DFT results

germanium (100)-(2×1) surface, dimer dangling bonds each saturated by one H, reaction Ge-H* + Ta(NMe2)5 → Ge-NMe2* + TaH(NMe2)4 (ligand's swap with surface hydrogen), A = 1.28 nm² per surface cell by r2SCAN+rVV10 => Ge-N bond length of the newly formed bond in the product 1.86 angstrom